DFT results

With rev-vdW-DF2//r2SCAN+rVV10, we obtain for the reaction MoO2(acac)2 → C10H13MoO6* + H* (by C-H scission, with the H going to the surface's N; MoO2(acac)2 = bis(acetylacetonato)dioxomolybdenum) on clean (100) surface of TiN (1.78 nm² supercell) (remark: r2SCAN+rVV10 missed its lab check on barriers; crowded by its periodic images) an apparent activation energy relative to the separated reactants of -3.54 eV. With rev-vdW-DF2//r2SCAN+rVV10, we obtain for the reaction SiH2(NEt2)2 → C8H21N2Si* + H* (by C-H scission; SiH2(NEt2)2 = bis(diethylamino)silane) at a full inhibitor layer of butanethiol (bound by BuSH → C4H9S* + ½ H2; 6.1 per nm²) on clean Cu(111) (1.48 nm² supercell) (remark: not checked against measurements; a surface atom is drawn up, over an unknown barrier; from a constrained structure, not a true saddle) an apparent activation energy relative to the separated reactants of 3.06 eV, a transition-state energy relative to the adsorbed state of 3.50 eV and a TS energy on the inhibited surface relative to that on the uninhibited surface, each at its best site of 3.28 eV. Calculations on the reaction O-H* + Hf(NMe2)4 → O-Hf(NMe2)3* + HNMe2 (Hf(NMe2)4 = tetrakis(dimethylamido)hafnium) at a full inhibitor layer of p-toluidine (bound by toluidine + OH* → C7H8N* + H2O; 4.2 per nm²), less one molecule per cell, on amorphous HfO2 film surface with an areal OH density of 6.7/nm² (1.19 nm² supercell) with HSE06-D3(BJ)//r2SCAN+rVV10 (remark: not checked against measurements; from a constrained structure, not a true saddle; one patch of a glass that a learned potential made) yield an apparent activation energy relative to the separated reactants of 2.10 eV, a transition-state energy relative to the adsorbed state of 3.02 eV and a TS energy on the inhibited surface relative to that on the uninhibited surface, each at its best site of 4.16 eV. Calculations on the reaction [C6H4FN]H* + Ru(EtCp)2 → [C6H4FN]Ru(EtCp)* + EtCpH (Ru(EtCp)2 = bis(ethylcyclopentadienyl)ruthenium) at a full inhibitor layer of FC6H4NH2 (bound by FC6H4NH2 → C6H5NF* + ½ H2; 2.5 per nm²) on bare Ru(0001) (1.57 nm² cell, gas at 10 Pa) with transition-state theory on rev-vdW-DF2//r2SCAN+rVV10 (remark: not checked against measurements; with estimated vibrations) yield a log10 of the net turnover frequency in s⁻¹ at 150 °C, neglecting competing reactions of -22.1, a log10 of the net turnover frequency in s⁻¹ at 250 °C, neglecting competing reactions of -18.2 and a log10 of the net turnover frequency in s⁻¹ at 350 °C, neglecting competing reactions of -15.5. With optB88-vdW//r2SCAN+rVV10, we obtain for the reaction O-H* + Ru(EtCp)2 → O-Ru(EtCp)* + EtCpH (Ru(EtCp)2 = bis(ethylcyclopentadienyl)ruthenium) at a full inhibitor layer of (dimethylamino)dimethyl(3,3,3-trifluoropropyl)silane (bound by SiMe2(C2H4CF3)(NMe2) + H* → SiC5H10F3* + C2H7N; 2.1 per nm²) on amorphous SiO2 film surface with an areal OH density of 4.1/nm² (1.45 nm² supercell) (remark: not checked against measurements; an unconfirmed saddle; one patch of a glass that a learned potential made; the slab has a lower form) an apparent activation energy relative to the separated reactants of 1.62 eV and a transition-state energy relative to the adsorbed state of 2.71 eV. Calculations on the reaction HfCp(NMe2)3 → C11H22HfN3* + H* (by C-H scission; HfCp(NMe2)3 = (cyclopentadienyl)tris(dimethylamido)hafnium) at a full inhibitor layer of (dimethylamino)dimethyl(octyl)silane (bound by SiMe2(nOct)(NMe2) → SiC11H26N* + CH3*; 1.3 per nm²), less one molecule per cell, on clean W(110) (1.48 nm² supercell) with r2SCAN+rVV10 (remark: the inhibitors move aside, over an unknown barrier) yield a reacting C-H distance at the transition state of 1.58 Å, a reacting H-W distance at the transition state of 1.83 Å and a reacting C-W distance at the transition state of 2.42 Å.